DFT results

diamond cubic Si, substitutional Zn adjacent to substitutional N, charge -1, atom: N with 3 Si at 1.86 Å, part of the defect
functional: HSE06 ΔSCF on r2SCAN geometries
remark: such values missed their lab check; one k-point can split like atoms by about 0.3 eV
core-level N 1s binding-energy shift (relative to N on Si's site at charge -1): 0.60 eV

ZnO in P6$_3$mc, 1/3[1$\bar{1}$00](0001) slip, glide set, n-type, free carriers 10×10²⁰ /cm³
functional: PBEsol on r2SCAN geometries
remark: not checked against measurements
unstable stacking fault energy (relaxed only along the normal): 948 mJ/m²
fault energy after the whole slip (relaxed only along the normal): 44.4 mJ/m²

PhSH adsorbed on hydroxylated anatase TiO2(001), with 4.7 terminal OH per nm², coverage 0.78 per nm², intact
functional: r2SCAN+rVV10
remark: not checked against measurements; the real surface's reconstruction is left out
adsorption energy (negative if bound): -0.82 eV

bare Co(0001) slab, Cl atom (in Cl2Si; bonded to Si) of reacted Si2Cl6 (split into Cl3Si2 (on Co) and 3 × Cl (on Co)), coverage 1.19 × 10¹⁴ cm⁻²
functional: r2SCAN ΔSCF on r2SCAN+rVV10 geometries
remark: its lab check passed, but had no case like this; other products may be lower
core-level Cl 2p3/2 binding energy (from the Fermi level, calibrated to one measured line): 198.93 eV

beta-Si$_3$N$_4$ in P6$_3$/m, substitutional Zn on the Si site, charge -2, atom: N with 2 Si at 1.65 Å and 1 Zn at 1.93 Å, 1.9 Å from the defect
functional: PBEsol ΔSCF on r2SCAN geometries
remark: such values missed their lab check
core-level N 1s binding-energy shift (relative to the same site in the perfect crystal): -2.35 eV
core-level N 1s binding-energy shift (relative to the mean over N's sites in the perfect crystal): -2.26 eV

gas-phase ion-pair formation e⁻ + GeH2Et2 → GeHEt2⁺ + H⁻ + e⁻
functional: r2SCAN-D4//ωB97X-D3(BJ)
remark: not checked against measurements
thermochemical threshold energy at 0 K: 9.45 eV

bare molybdenum(110) versus amorphous Al$_2$O$_3$, OH coverage 7.2 nm⁻², initial uptake of diethylzinc with no inhibitor, 10 Pa precursor partial pressure
functional: transition-state theory on optB88-vdW//r2SCAN+rVV10 (no better than guessing on published processes)
remark: r2SCAN+rVV10 missed its lab check on sticking probabilities; first steps on ideal surfaces, not a film's selectivity; one patch of a glass that a learned potential made; the slab has a lower form; this approach missed its lab check on selectivity; uptake on Mo(110) may be too high
log10 of the uptake rate on Mo(110) over that on Al2O3 (150 °C): 0.0
log10 of the uptake rate on Mo(110) over that on Al2O3 (250 °C): 0.1
log10 of the uptake rate on Mo(110) over that on Al2O3 (350 °C): 0.4

diamond-cubic Ge in Fd$\bar{3}$m, substitutional Zr, neutral, Zr relaxed off-center, defect concentration 1 × 10²⁰ cm⁻³
functional: PBEsol (partly with r2SCAN force constants) + T-matrix and Boltzmann transport
remark: the same calculation in r2SCAN missed its lab check; from a small supercell, whose images affect the defect strongly; the host's gap nearly or wholly closes in this functional
lattice thermal conductivity at 300 K (with only the defect's mass change): 48.8 W/(m K)
lattice thermal conductivity at 300 K (with only the defect's force-constant change): 24.7 W/(m K)

Ru in P6$_3$/mmc, Sn substituting for Ru at the I1 intrinsic stacking fault on (0001)
functional: PBEsol on r2SCAN geometries
remark: not checked against measurements; the reference site may not be converged
segregation energy (on the site nearest the fault plane, negative if bound): -0.518 eV

an adatom of Sn on free-standing monolayer SnS (puckered)
functional: rev-vdW-DF2
remark: such values missed their lab check
transition level above valence band (0/-1): 1.38 eV
transition level below conduction band (0/-1): 0.13 eV
transition level relative to the vacuum level (0/-1): -3.41 eV

gas-phase dissociation GeCl2(OtBu) → GeCl(OtBu) + Cl
functional: B2GP-PLYP-D3(BJ)//ωB97X-D3(BJ)
remark: not checked against measurements
bond dissociation energy at 0 K: 1.86 eV

Al_Rh at the asymmetric Σ75 (3 $\bar{4}$ 0)/(2 $\bar{1}$1 10) GB (θ = 52.2°) in CsCl-structured RhAl, 3.01 antisites per square nanometer, most stable of the structures examined
functional: r2SCAN + Landauer transport
remark: this method missed its lab check on pure metals' clean boundaries; includes any change in the boundary's own structure
specific resistance added to the clean boundary's: -0.61 fΩ m²